BiGe2SbTe5 (Cm) by PET-OMat-S (machine-learned potential) -> lowest optical phonon at the zone centre (negative if imaginary) -68.77 cm⁻¹